Relaxed structures from a DFT study of a Ge vacancy near the interface of GeO2 on Ge(001)

They can include metastable forms and reference structures, such as a clean host or a free molecule. Learned potentials proposed many of the starting structures, and made any amorphous part.

A periodic cell (Ge247H12O126, charge -1, net moment 1 μB), relaxed in HSE06:
385
Lattice="11.3532 11.3532 0 -11.3532 11.3532 0 0.4811 -0.3806 28.5721" pbc="T T T"
H -7.067 9.315 0.05
H 4.257 9.287 0.032
O 8.138 13.421 0.053
O 4.986 16.222 0.139
O -2.758 19.887 0.224
O -5.99 16.244 0.524
Ge -4.441 17.108 0.491
O -5.553 11.903 0.578
O 5.68 12.125 0.636
O -2.791 8.245 0.827
O -8.12 14.269 0.848
O 3.12 14.219 0.853
Ge -1.631 20.931 1.005
H -0.231 5.504 1.083
H -0.185 16.765 1.143
Ge -1.603 9.478 1.349
Ge -4.17 12.729 1.334
Ge 1.973 18.799 1.285
Ge 1.99 7.405 1.351
Ge 7.159 12.768 1.378
Ge 1.989 12.981 1.441
Ge -9.344 13.084 1.368
Ge 3.857 9.106 1.48
Ge -7.536 9.174 1.484
Ge 4.248 15.408 1.525
Ge -1.186 4.403 1.55
Ge -1.15 15.666 1.605
Ge -3.923 7.124 1.669
Ge -7.013 15.395 1.679
Ge 0.026 19.765 2.507
Ge 8.59 11.173 2.559
Ge -2.981 16.923 2.643
Ge 0.169 2.753 2.718
Ge 0.17 8.39 2.705
Ge 3.069 11.148 2.705
Ge -8.387 11.179 2.666
Ge -2.773 11.196 2.669
Ge 2.887 17.003 2.744
Ge 2.911 5.632 2.814
Ge 5.733 8.255 2.793
Ge 0.185 14.044 2.785
Ge -5.657 8.366 2.853
Ge -5.497 14.027 2.943
Ge 5.869 14.183 2.875
Ge -2.649 5.602 3.049
Ge 10.034 12.604 4.026
Ge -1.41 18.366 3.987
Ge 7.163 9.828 4.068
Ge -1.304 12.598 4.11
Ge 1.395 21.207 4.057
Ge 1.507 4.176 4.205
Ge -4.205 9.862 4.174
Ge 1.508 9.889 4.158
Ge -6.955 12.522 4.197
Ge 4.457 12.613 4.161
Ge 1.514 15.54 4.186
Ge -4.133 4.191 4.348
Ge 4.369 6.926 4.297
Ge -1.172 7.04 4.294
Ge -4.14 15.511 4.274
Ge 4.349 18.27 4.264
Ge -8.381 14.055 5.546
Ge 2.986 14.083 5.54
Ge 0.012 16.947 5.511
Ge -2.747 19.786 5.497
Ge 2.873 19.783 5.523
Ge 2.926 8.43 5.601
Ge -2.717 8.457 5.581
Ge 0.087 11.245 5.61
Ge 5.837 11.226 5.61
Ge 11.409 11.246 5.553
Ge 8.689 14.031 5.577
Ge -2.677 14.055 5.583
Ge 0.167 5.567 5.7
Ge -5.557 11.211 5.686
Ge -5.581 16.876 5.698
Ge 5.766 16.923 5.722
Ge 1.514 1.306 6.956
Ge -1.287 4.119 7.032
Ge -4.122 7.029 7.021
Ge -7.025 9.783 7.013
Ge -1.32 9.84 7.05
Ge 4.386 9.822 7.006
Ge 10.01 9.818 6.984
Ge 7.259 12.643 7.022
Ge -4.113 12.663 7.033
Ge 1.539 12.688 6.969
Ge -1.291 15.496 7.003
Ge 1.471 18.344 6.953
Ge -4.124 18.365 6.981
Ge 1.573 6.995 7.082
Ge -6.993 15.439 7.06
Ge 4.357 15.457 7.06
Ge 0.144 2.711 8.442
Ge -2.719 5.572 8.41
Ge -5.566 8.405 8.447
Ge 5.817 8.406 8.431
Ge -8.424 11.247 8.393
Ge 2.957 11.263 8.39
Ge 0.145 14.093 8.427
Ge 5.819 14.055 8.441
Ge -2.721 16.935 8.396
Ge 2.911 16.921 8.413
Ge 0.087 19.754 8.409
Ge 2.979 5.549 8.484
Ge 0.106 8.402 8.455
Ge 8.642 11.229 8.465
Ge -2.717 11.256 8.484
Ge -5.543 14.056 8.461
Ge -4.128 4.163 9.829
Ge 1.563 9.832 9.819
Ge -6.999 12.641 9.838
Ge 4.369 12.652 9.839
Ge -4.124 15.527 9.829
Ge -1.317 18.329 9.847
Ge 4.373 18.32 9.843
Ge 1.538 21.166 9.811
Ge 1.546 4.125 9.889
Ge -1.314 6.968 9.862
Ge 4.422 6.98 9.869
Ge -4.156 9.827 9.885
Ge 7.211 9.819 9.885
Ge 10.086 12.648 9.868
Ge -1.263 12.677 9.867
Ge 1.542 15.495 9.88
Ge -2.685 2.773 11.237
Ge -8.379 8.424 11.248
Ge -2.683 14.14 11.242
Ge 2.987 2.708 11.307
Ge 5.821 5.548 11.292
Ge 0.114 5.558 11.28
Ge -2.724 8.39 11.295
Ge 2.993 8.433 11.25
Ge 8.637 8.392 11.3
Ge -5.61 11.237 11.28
Ge 0.169 11.229 11.262
Ge 5.752 11.236 11.276
Ge 11.514 11.209 11.269
Ge 2.99 14.072 11.298
Ge 0.108 16.919 11.274
Ge 5.79 16.891 11.271
Ge 1.572 6.998 12.626
Ge -4.174 12.737 12.568
Ge 7.18 12.733 12.574
Ge 1.562 18.345 12.635
Ge 1.595 1.238 12.711
Ge -1.279 4.147 12.731
Ge 4.401 4.147 12.731
Ge -4.164 6.96 12.702
Ge 7.209 6.968 12.723
Ge -1.24 9.803 12.673
Ge 10.109 9.798 12.691
Ge 1.601 12.604 12.71
Ge -1.275 15.509 12.737
Ge 4.399 15.493 12.739
Ge -7.005 9.825 12.753
Ge 4.357 9.833 12.758
Ge -2.744 11.312 13.886
Ge 8.608 11.316 13.899
Ge 0.194 2.679 14.081
Ge -2.717 5.587 14.138
Ge 2.948 5.605 14.09
Ge -5.602 8.362 14.138
Ge 0.224 8.382 14.114
Ge 5.757 8.371 14.147
Ge 0.198 14.035 14.085
Ge -5.521 14.066 14.134
Ge 5.837 14.061 14.145
Ge 2.939 16.944 14.096
Ge 0.217 19.726 14.126
Ge -2.701 16.948 14.153
Ge -8.389 11.224 14.27
Ge 2.971 11.234 14.272
Ge -4.064 9.853 15.305
Ge 7.288 9.86 15.32
Ge -1.31 12.601 15.374
Ge 10.042 12.61 15.385
Ge 1.603 4.116 15.487
Ge -1.207 6.966 15.515
Ge 1.604 15.459 15.511
Ge -1.201 18.315 15.547
Ge 4.253 7.031 15.624
Ge -6.859 12.617 15.631
Ge 4.5 12.614 15.648
Ge -4.113 15.508 15.552
Ge 7.245 15.503 15.569
Ge 4.249 18.374 15.615
Ge 1.547 9.767 15.727
Ge 1.539 21.114 15.725
Ge -2.199 8.94 16.556
Ge 9.153 8.943 16.567
Ge -0.474 10.766 16.723
Ge 10.877 10.768 16.718
Ge -2.409 2.894 16.82
Ge -2.427 14.236 16.79
Ge 3.322 3.036 16.912
Ge -0.024 5.289 16.86
Ge 5.633 5.459 16.866
Ge -5.344 11.14 16.881
Ge 6.018 11.143 16.909
Ge 3.325 14.375 16.941
Ge -0.029 16.624 16.886
Ge 5.624 16.806 16.869
O -1.269 4.127 17.319
Ge 2.963 8.416 17.312
O -1.289 15.464 17.304
Ge 2.945 19.746 17.292
O 4.493 4.245 17.489
O 4.482 15.602 17.513
H -4.444 11.996 17.774
H 6.923 12.013 17.784
O -4.959 6.427 18.141
O 6.406 6.421 18.144
H 0.581 5.715 18.179
O -2.899 8.765 18.18
O 8.45 8.794 18.192
H 0.566 17.006 18.221
O -2.896 13.522 18.342
O 2.561 2.449 18.393
Ge -6.645 9.729 18.381
Ge 4.747 9.719 18.434
O -0.515 11.471 18.36
O 10.822 11.482 18.35
O 8.508 13.546 18.388
O 2.59 13.743 18.418
O 2.106 7.464 18.61
O 2.124 18.772 18.596
O -7.36 11.068 19.281
O -0.631 7.487 19.427
O 4.038 11.031 19.369
O -0.625 18.833 19.358
O -5.794 8.742 19.585
O 5.601 8.723 19.627
O -4.525 15.313 19.613
O 6.819 15.308 19.598
Ge -4.975 7.21 19.705
Ge 6.412 7.183 19.721
Ge -2.129 8.374 19.688
Ge -2.11 19.72 19.682
O 1.134 21.068 19.657
O 1.118 9.74 19.78
Ge -3.05 14.384 19.845
Ge 1 19.339 19.829
Ge 1 8.005 19.866
Ge -0.272 10.787 19.937
Ge 11.115 10.768 19.905
Ge 8.314 14.423 19.878
Ge 2.666 2.945 20.062
Ge 2.673 14.212 20.097
O -1.653 4.057 20.24
O -1.625 15.306 20.188
O 3.924 4.122 20.26
O 3.92 15.403 20.296
O -3.383 7.434 20.431
O 8.011 7.404 20.426
O 1.177 3.741 20.453
O -1.646 9.846 20.506
O 9.757 9.824 20.508
O 1.195 15.028 20.482
Ge -5.798 15.779 20.739
Ge 5.548 15.772 20.724
O -5.753 6.152 20.868
O 5.614 6.155 20.888
Ge -7.326 11.569 20.936
O 0.234 0.691 20.951
Ge 4.088 11.53 21.026
O 0.128 12.089 20.984
O 2.915 12.816 21.111
O -8.417 12.911 21.075
O -3.272 13.276 21.17
O 8.093 13.333 21.218
Ge -0.308 3.902 21.34
O -5.707 12.066 21.348
Ge -0.309 15.24 21.326
O 5.677 12.129 21.407
O 1.335 7.567 21.517
O 1.282 18.981 21.508
O -7.778 10.22 21.928
O 3.765 10.141 22.017
O -0.343 16.805 22.026
Ge -4.734 13.279 22.123
O -0.279 5.384 22.21
Ge 6.638 13.347 22.185
O -5.427 14.883 22.192
O 5.954 14.957 22.21
Ge 0.016 1.082 22.635
O -0.599 2.705 22.56
O -5.596 8.411 22.585
O -0.557 14.124 22.635
Ge -0.058 12.459 22.678
Ge 0.518 18.072 22.815
Ge 0.583 6.725 22.863
O 5.967 8.486 23.186
Ge -6.86 9.478 23.205
O 10.261 11.286 23.268
O -1.233 11.366 23.293
Ge 4.593 9.533 23.428
O 3.377 3.131 23.549
O 1.454 1.073 23.619
O 3.513 14.12 23.644
O -3.538 6.465 23.693
O -0.766 7.535 23.684
O 1.351 12.32 23.695
O -0.75 18.869 23.736
Ge -5.139 7.182 23.769
O -4.333 12.886 23.753
O 7.016 13.018 23.831
O 1.861 17.545 23.805
O 1.901 6.321 23.938
H 4.03 3.66 24.016
H 4.006 14.855 24.021
O 4.798 17.479 23.956
O -3.488 17.826 23.999
O -8.022 8.578 24.143
O -6.243 10.809 24.151
O 3.361 8.699 24.337
O 5.105 10.946 24.308
O 4.88 6.28 24.403
Ge 6.372 7.29 24.445
Ge 2.191 2.353 24.548
Ge 3.295 18.231 24.544
Ge -2.029 6.74 24.633
O 7.999 10.505 24.601
Ge 2.214 13.518 24.629
O -3.354 10.381 24.653
Ge -4.725 11.46 24.661
Ge 3.311 7.004 24.755
Ge 6.649 11.59 24.758
Ge -1.923 18.052 24.807
O 0.958 3.518 24.925
Ge -1.76 11.095 24.941
Ge 9.619 11.128 24.891
O 1.19 14.854 25.039
O -1.122 16.505 25.046
O -1.296 5.25 25.167
O -5.24 8.236 25.168
O -0.782 9.831 25.613
O 10.432 9.808 25.668
H 9.662 12.427 25.671
H -1.794 12.352 25.782
O -8.323 13.015 25.915
Ge -0.118 4.291 26.029
O -2.565 7.658 26.036
O 6.515 8.056 25.98
O 2.908 12.726 26.008
Ge -0.003 15.619 26.033
O -9.641 10.503 26.221
O -4.879 12.028 26.303
O 3.185 17.917 26.26
O -2.219 18.806 26.336
O 6.533 12.117 26.407
O 3.054 6.746 26.459
Ge -4.207 8.02 26.538
O 1.793 10.058 26.597
O -0.996 3.006 26.832
O -0.895 14.32 26.814
O 0.784 19.253 26.767
Ge 0.354 20.932 26.804
O 0.398 7.707 27.033
Ge 0.209 9.434 26.964
Ge -8.591 11.658 26.966
Ge 2.777 11.395 27.102
O 0.85 5.077 27.257
O -4.917 6.617 27.276
Ge 7.779 8.056 27.35
O 0.84 16.547 27.259
O 4.338 10.695 27.424
O -7.128 10.803 27.407
Ge 1.835 18.002 27.403
Ge 1.679 6.609 27.538
O -4.435 9.454 27.505
Ge -5.39 10.937 27.551
Ge 6.059 10.979 27.642
O -3.261 4.345 27.684
O 7.242 9.717 27.797
O -3.013 15.817 27.882
Ge -2.013 3.244 28.247
O 6.888 6.848 28.309
Ge -1.868 14.534 28.263
Ge -4.416 5.421 28.448
O -9.461 12.193 28.375
O -0.12 21.42 28.413
O -0.53 9.931 28.472
O 1.881 11.95 28.495
O -2.764 13.036 28.562

A periodic cell (Ge247H12O126, charge -2), relaxed in HSE06:
385
Lattice="11.3532 11.3532 0 -11.3532 11.3532 0 0.4811 -0.3806 28.5721" pbc="T T T"
H -7.068 9.312 0.059
H 4.18 9.342 0.075
O 8.138 13.412 0.063
O 4.983 16.218 0.147
O -2.743 19.868 0.193
O -5.978 16.235 0.519
Ge -4.421 17.093 0.471
O -5.554 11.901 0.583
O 5.674 12.12 0.619
O -2.794 8.244 0.833
O 3.12 14.208 0.859
O -8.121 14.28 0.86
Ge -1.654 20.931 1.01
H -0.234 5.5 1.085
H -0.154 16.715 1.127
Ge -4.165 12.725 1.338
Ge 1.964 18.796 1.294
Ge 2.026 7.426 1.365
Ge -1.597 9.471 1.358
Ge 7.153 12.745 1.382
Ge -9.345 13.097 1.379
Ge -7.543 9.173 1.492
Ge 2.023 12.941 1.464
Ge 4.247 15.396 1.533
Ge -1.186 4.401 1.562
Ge 3.956 9.071 1.553
Ge -1.126 15.631 1.611
Ge -3.923 7.122 1.679
Ge -7.011 15.415 1.685
Ge 0.011 19.763 2.509
Ge 5.936 8.019 2.615
Ge 8.544 11.135 2.592
Ge -2.967 16.905 2.609
Ge 0.164 2.752 2.733
Ge 0.184 8.389 2.707
Ge 3.105 11.114 2.719
Ge -8.392 11.182 2.67
Ge -2.772 11.192 2.675
Ge 2.881 16.992 2.747
Ge 2.926 5.653 2.84
Ge 0.205 14.01 2.78
Ge -5.662 8.363 2.859
Ge -5.495 14.035 2.939
Ge 5.864 14.165 2.881
Ge -2.649 5.601 3.06
Ge 7.059 9.759 4.034
Ge 10.017 12.589 4.017
Ge -1.432 18.365 3.981
Ge -1.307 12.599 4.117
Ge 1.386 21.206 4.055
Ge 1.514 4.182 4.204
Ge -4.206 9.859 4.179
Ge 1.511 9.893 4.168
Ge -6.953 12.527 4.195
Ge 4.452 12.604 4.183
Ge 1.504 15.529 4.188
Ge -4.138 4.182 4.347
Ge -1.167 7.043 4.296
Ge 4.402 7.016 4.252
Ge -4.151 15.534 4.267
Ge 4.342 18.264 4.266
Ge 8.573 8.449 5.476
Ge -8.384 14.057 5.548
Ge 2.982 14.082 5.545
Ge -0.001 16.946 5.5
Ge 2.865 19.781 5.521
Ge 2.925 8.42 5.601
Ge -2.718 8.454 5.584
Ge 0.08 11.242 5.613
Ge 5.851 11.213 5.608
Ge 11.396 11.244 5.552
Ge 8.685 14.024 5.578
Ge -2.689 14.068 5.572
Ge 0.17 5.569 5.705
Ge -5.56 11.212 5.685
Ge -5.615 16.906 5.67
Ge 5.761 16.916 5.722
Ge 1.459 18.34 6.948
Ge 1.508 1.304 6.95
Ge -1.29 4.118 7.026
Ge -4.127 7.025 7.021
Ge -7.03 9.782 7.011
Ge 4.377 9.829 7.003
Ge 9.994 9.807 6.973
Ge 7.248 12.639 7.021
Ge -4.117 12.669 7.028
Ge 1.534 12.686 6.972
Ge -6.991 15.449 7.05
Ge -1.299 15.498 7.001
Ge -4.132 18.362 6.967
Ge 1.571 7.004 7.086
Ge -1.324 9.84 7.055
Ge 4.352 15.455 7.064
Ge 0.14 2.709 8.438
Ge -2.723 5.569 8.41
Ge -5.571 8.403 8.445
Ge 5.81 8.405 8.42
Ge -8.431 11.246 8.39
Ge 2.953 11.261 8.392
Ge 0.139 14.094 8.423
Ge 5.817 14.054 8.444
Ge -2.732 16.938 8.389
Ge 2.904 16.923 8.411
Ge 0.077 19.754 8.404
Ge 2.974 5.548 8.48
Ge 0.099 8.398 8.46
Ge 8.637 11.227 8.461
Ge -2.724 11.259 8.482
Ge -5.55 14.06 8.456
Ge 1.556 9.833 9.819
Ge -7.004 12.642 9.833
Ge 4.362 12.653 9.839
Ge -4.129 15.527 9.825
Ge 7.219 15.517 9.83
Ge -1.325 18.327 9.843
Ge 4.367 18.321 9.842
Ge 1.531 21.163 9.807
Ge 1.542 4.124 9.886
Ge -1.322 6.968 9.864
Ge 4.419 6.981 9.864
Ge -4.162 9.828 9.883
Ge 7.204 9.816 9.878
Ge 10.081 12.646 9.864
Ge -1.269 12.678 9.866
Ge 1.535 15.495 9.877
Ge -2.688 2.772 11.234
Ge -8.385 8.425 11.247
Ge 2.988 8.432 11.247
Ge -2.689 14.141 11.241
Ge 2.981 2.707 11.304
Ge 5.815 5.549 11.288
Ge 0.109 5.557 11.278
Ge -2.732 8.39 11.295
Ge 8.63 8.392 11.296
Ge -5.617 11.237 11.277
Ge 0.163 11.229 11.261
Ge 5.748 11.235 11.271
Ge 11.509 11.209 11.266
Ge 2.985 14.074 11.297
Ge 0.101 16.92 11.27
Ge 5.785 16.893 11.27
Ge 1.567 6.998 12.624
Ge -4.179 12.737 12.566
Ge 7.176 12.732 12.57
Ge 1.556 18.344 12.632
Ge 1.59 1.237 12.709
Ge -1.283 4.145 12.73
Ge 4.396 4.146 12.727
Ge -4.171 6.962 12.703
Ge 7.205 6.967 12.72
Ge -1.246 9.804 12.671
Ge 10.103 9.797 12.688
Ge 1.595 12.605 12.709
Ge -1.28 15.509 12.735
Ge 4.393 15.494 12.738
Ge -7.011 9.826 12.751
Ge 4.353 9.832 12.755
Ge -2.749 11.311 13.885
Ge 8.604 11.316 13.897
Ge 0.19 2.678 14.079
Ge -2.722 5.587 14.135
Ge 2.944 5.603 14.088
Ge -5.607 8.364 14.137
Ge 0.219 8.382 14.112
Ge 5.753 8.37 14.144
Ge 0.193 14.036 14.085
Ge -5.526 14.066 14.131
Ge 5.834 14.061 14.141
Ge 2.933 16.945 14.094
Ge 0.212 19.726 14.123
Ge -2.705 16.948 14.151
Ge -8.393 11.224 14.268
Ge 2.967 11.233 14.269
Ge -4.069 9.854 15.306
Ge 7.285 9.859 15.318
Ge -1.314 12.6 15.374
Ge 10.038 12.61 15.384
Ge 1.599 4.115 15.487
Ge -1.213 6.966 15.513
Ge 1.599 15.459 15.511
Ge -1.205 18.315 15.546
Ge 4.249 7.03 15.623
Ge -6.864 12.617 15.628
Ge 4.498 12.613 15.642
Ge -4.118 15.507 15.55
Ge 7.241 15.502 15.567
Ge 4.245 18.374 15.611
Ge 1.542 9.768 15.726
Ge 1.535 21.114 15.722
Ge -2.203 8.939 16.556
Ge 9.15 8.944 16.566
Ge -0.479 10.765 16.725
Ge 10.875 10.768 16.717
Ge -2.413 2.894 16.82
Ge -2.433 14.234 16.788
Ge 3.32 3.035 16.91
Ge -0.029 5.29 16.858
Ge 5.631 5.459 16.864
Ge -5.35 11.142 16.88
Ge 6.014 11.142 16.906
Ge 3.324 14.374 16.934
Ge -0.034 16.622 16.886
Ge 5.619 16.806 16.864
O -1.272 4.127 17.322
Ge 2.957 8.414 17.31
O -1.296 15.463 17.303
Ge 2.942 19.744 17.285
O 4.489 4.245 17.489
O 4.479 15.601 17.512
H -4.454 11.996 17.777
H 6.918 12.011 17.784
O -4.962 6.428 18.136
O 6.407 6.418 18.146
H 0.576 5.718 18.175
O -2.901 8.765 18.182
O 8.449 8.798 18.193
H 0.558 16.999 18.224
O 10.822 11.484 18.35
O -2.897 13.518 18.342
O 2.567 2.443 18.395
Ge -6.651 9.728 18.378
Ge 4.742 9.716 18.43
O -0.52 11.467 18.365
O 8.505 13.548 18.39
O 2.594 13.735 18.412
O 2.103 7.463 18.613
O 2.122 18.761 18.585
O -7.365 11.067 19.283
O -0.635 7.484 19.431
O 4.034 11.029 19.365
O -0.628 18.83 19.356
O -5.797 8.743 19.582
O 5.597 8.721 19.624
O -4.527 15.306 19.611
O 6.82 15.314 19.599
O 1.136 21.06 19.637
Ge -4.981 7.211 19.7
Ge 6.412 7.184 19.72
Ge -2.133 8.371 19.69
Ge -2.109 19.722 19.68
O 1.113 9.737 19.785
Ge -3.051 14.379 19.844
Ge 1.001 19.332 19.819
Ge 0.997 8.001 19.87
Ge -0.277 10.784 19.941
Ge 11.124 10.765 19.9
Ge 8.313 14.425 19.88
Ge 2.671 2.943 20.061
Ge 2.672 14.205 20.09
O -1.654 4.058 20.245
O -1.628 15.303 20.189
O 3.922 4.129 20.26
O 3.917 15.398 20.294
O 1.176 3.73 20.448
O -3.388 7.431 20.429
O 8.01 7.408 20.426
O -1.651 9.842 20.511
O 9.765 9.825 20.506
O 1.191 15.017 20.467
Ge -5.797 15.777 20.739
Ge 5.544 15.773 20.721
O 0.264 0.679 20.947
O -5.764 6.153 20.86
O 5.62 6.153 20.889
Ge -7.32 11.566 20.938
Ge 4.086 11.527 21.022
O 0.124 12.085 20.99
O 2.91 12.812 21.108
O -8.398 12.918 21.082
O -3.27 13.274 21.172
O 8.089 13.335 21.218
Ge -0.305 3.894 21.341
O -5.698 12.057 21.346
Ge -0.307 15.234 21.32
O 5.672 12.137 21.392
O 1.332 7.562 21.52
O 1.292 18.979 21.496
O -7.773 10.216 21.929
O 3.762 10.137 22.009
O -0.331 16.804 22.008
Ge -4.732 13.274 22.124
O -0.268 5.372 22.217
Ge 6.631 13.349 22.185
O -5.428 14.878 22.189
O 5.951 14.961 22.208
O -0.6 2.688 22.55
Ge 0.043 1.075 22.631
O -5.591 8.407 22.591
O -0.552 14.123 22.634
Ge -0.054 12.457 22.686
Ge 0.529 18.068 22.804
Ge 0.589 6.717 22.87
O 5.965 8.474 23.153
Ge -6.856 9.474 23.208
O 10.305 11.266 23.265
O -1.231 11.368 23.304
Ge 4.598 9.524 23.415
O 1.487 1.085 23.605
O 3.383 3.159 23.569
O -3.533 6.464 23.699
O -0.762 7.526 23.688
O 1.357 12.32 23.698
O 3.527 14.104 23.658
O -0.741 18.863 23.717
Ge -5.134 7.181 23.779
O -4.335 12.885 23.755
O 7.006 13.022 23.831
O 1.874 17.54 23.79
O 1.913 6.315 23.935
H 4.032 3.687 24.044
H 4.02 14.837 24.035
O 4.804 17.477 23.96
O -3.482 17.816 23.977
O -8.018 8.574 24.144
O -6.241 10.809 24.149
O 3.368 8.694 24.33
O 5.117 10.942 24.282
O 4.891 6.282 24.404
Ge 6.383 7.293 24.424
Ge 3.299 18.226 24.548
Ge 2.199 2.363 24.558
Ge -2.025 6.736 24.643
O -3.353 10.379 24.649
O 8.016 10.51 24.558
Ge 2.219 13.514 24.641
Ge -4.723 11.457 24.666
Ge 6.659 11.58 24.747
Ge 3.32 7.002 24.761
Ge -1.915 18.04 24.785
O 0.941 3.501 24.928
Ge 9.631 11.132 24.878
Ge -1.759 11.087 24.95
O 1.201 14.86 25.032
O -1.115 16.492 25.023
O -1.294 5.245 25.175
O -5.237 8.234 25.177
O -0.787 9.819 25.617
H 9.662 12.442 25.639
O 10.426 9.821 25.685
H -1.797 12.343 25.794
O 6.55 8.103 25.931
O -8.315 13.019 25.92
Ge -0.117 4.288 26.045
O -2.564 7.654 26.043
O 2.897 12.726 26.028
Ge -0.003 15.613 26.027
O -9.652 10.522 26.227
O -4.878 12.023 26.307
O 3.183 17.91 26.26
O -2.195 18.81 26.303
O 6.557 12.088 26.4
O 3.06 6.74 26.46
Ge -4.206 8.014 26.55
O 1.784 10.062 26.58
O -0.998 3.006 26.846
O -0.878 14.303 26.805
O 0.801 19.267 26.758
Ge 0.351 20.94 26.817
O 0.409 7.698 27.025
Ge 0.212 9.423 26.968
Ge -8.591 11.665 26.976
Ge 2.785 11.378 27.107
O 0.83 16.556 27.247
O 0.864 5.073 27.259
O -4.914 6.609 27.283
Ge 7.8 8.046 27.323
O 4.353 10.67 27.37
O -7.129 10.801 27.405
Ge 1.832 18.005 27.406
O -4.435 9.451 27.509
Ge 1.692 6.609 27.558
Ge -5.391 10.935 27.559
Ge 6.066 10.953 27.636
O -3.264 4.336 27.697
O 7.25 9.695 27.805
O -3.003 15.767 27.871
O 6.915 6.78 28.186
Ge -2.016 3.235 28.264
Ge -1.847 14.505 28.266
O -9.458 12.203 28.383
O -0.123 21.419 28.427
Ge -4.417 5.414 28.462
O -0.533 9.92 28.472
O 1.908 11.911 28.517
O -2.742 13.001 28.563
